Ba2TiPbO6 (P4/mmm) by SevenNet-0 (machine-learned potential) => elastic constant C44 73.47 GPa
trigonal Cd2HgS2Se (P3m1) by Stillinger-Weber (force field) => elastic constant C44 28.66 GPa
tetragonal Fe2Co3Ni2 (I4mm) by MEAM (force field) => elastic constant C44 96.90 GPa
hexagonal Ni2PI (P-6m2) by PET-OMat-S (machine-learned potential) => elastic constant C44 5.30 GPa